r²SCAN+rVV10 predicts that InSnSiSb (space group R3m) has a magnetic moment per atom of 0.00 μ_B/atom. r2SCAN gives FeAlSi2 (space group Cmcm) a volume per atom of 12.8 Å³ per atom. LDA predicts that FeLi3N2 (space group Ibam) has a crystallographic density D_x of 3.47 g cm⁻³ and a formation energy with respect to competing phases of -25 meV per atom. r²SCAN+rVV10 gives ReGaI6 (space group R3m) a volume per atom of 43.4 Å³ per atom. r²SCAN+U gives FeTlO2 (space group Ima2) a magnetic moment per atom of 0.00 μ_B/atom. r²SCAN+rVV10 gives HfRuTe4 (space group P21/m) a crystallographic density D_x of 8.10 g cm⁻³, a cohesive energy (E_coh) of 4.46 eV per atom and a DOS at E_F of 0.70 per eV per atom. HSE06 gives MoAgNaO4 (space group Imma) a magnetic moment per atom of 0.00 μ_B/atom. r²SCAN+rVV10 gives Sc2NiSe5 (space group P-3m1) (remark: the magnetic order is undecided) a maximum local magnetic moment of 0.46 μB, a μ_0M of 0.02 T, a modulus of the electron spin polarization P(E_F) of 43 % and a magnetic energy difference ΔE = E_other − E_FM (lowest-energy other order) of 0.0 meV per magnetic atom.